Calculated properties

crystal, space group, system, functional, remark, result
monoclinic zirconium dioxide, P21/c, "S at the O position, charge +2, at a 3-fold site of O, C1 symmetry, atom: the defect's S, with 1 O and 3 Zr as neighbours", r2SCAN meta-GGA, -, "on-site force constant (stiffest axis, with all other atoms held) 25.7 eV/Å²; on-site force constant (middle axis, with all other atoms held) 14.5 eV/Å²; on-site force constant (softest axis, with all other atoms held) 9.36 eV/Å²"
"surface of dried amorphous SiO2, with exposed Si atoms under strain and 1.4 free OH per square nanometre", -, "O atom (bonded to O, and to Si of the surface) of intact adsorbed O3, adsorbed at an areal density of 0.69/nm²", r2SCAN ΔSCF on r2SCAN+rVV10 geometries, "not checked against measurements; one small patch, and a learned potential made the glass; the surface is metastable, as it has a lower form; less sure, as electrons probably drifted into a level that the hole pulls down", core-level O 1s binding-energy shift (relative to O bonded to O in gaseous O3) -3.00 eV; final-state (screening) part of the O 1s shift (relative to O bonded to O in gaseous O3) -2.68 eV